Computed values

Formula & System & Theory & Remark & C_Q (e²qQ/h) of ²H [MHz] & Quadrupolar asymmetry parameter η$_{Q}$ \\
\hline
amorphous InGaZnO4 (cooled at 3 K/ps) & H atom (neighbours Zn at 1.64 Å (which has 3 O), In at 2.06 Å (4 O); nearest O at 2.71 and 2.75 Å) at an O vacancy holding one H (charge +1; as H on metal; the missing O was bonded to 1 In, 1 Ga and 2 Zn; nearest metals Zn at 1.8 Å, In at 2.2 Å, Zn at 2.3 Å, Zn at 3.0 Å and Ga at 3.1 Å) & LAK on r2SCAN geometries & such values missed their lab check, which had only other elements; a learned potential made the glass & 0.052 & 0.53 \\